Computed values

- HfZrO4 (space group P21/c): DFT-PBE energy relative to the Pban phase -11.93 meV/atom